Computed values

Within r2SCAN meta-GGA, rhombohedral Au2BiSi [R-3m] is found to have an absorption of a small sphere in water (400 to 700 nm) of 8.1 μm²/μm³ and an absorption of a small sphere in water (700 to 1350 nm) of 2.3 μm²/μm³.
tetragonal Ba8Bi4O17 (barium bismuth oxide) [I4mm] was studied in r2SCAN meta-GGA, where its hole mass (in the ab plane) equals 0.50 m_e.
Within r2SCAN+rVV10, monoclinic Ga2H2O9STe [P2_1/m] is found to have an elastic constant (C46) of 1.5 GPa.
Within r2SCAN+U shifted to the HSE06 gap, cubic Cs2TlFeF6 (cesium thallium iron fluoride) [Fm-3m] is found to have a refractive index at long wavelengths of 1.65, an electronic permittivity of 2.71, a refractive index at 589 nm of 1.67, a Abbe number of 34, an onset of direct absorption at 1 per μm of 4.83 eV and a calculated onset above band gap of 0.89 eV.
CuPtTaO6 [P42nm] was studied in r2SCAN+U, where its energy of formation equals -1.59 eV per atom.
Within r2SCAN+rVV10, rhombohedral Br2FSm [R3m] is found to have a hole mass (in the ab plane) of 3.0 m_e and a hole mass (along c) of 0.51 m_e.
BaLaCu2Ge2 [P-3m1] was studied in r2SCAN meta-GGA, where its mean Bader charge (Ba) equals 1.25 e, its mean Bader charge (La) equals 1.58 e, its mean Bader charge (Cu) equals -0.38 e and its mean Bader charge (Ge) equals -1.04 e.
Within r2SCAN meta-GGA, tetragonal La-Sn compound La2Sn [I4/mmm] is found to have a mean Bader basin volume (La) of 28.7 Å³ and a mean Bader basin volume (Sn) of 38.5 Å³.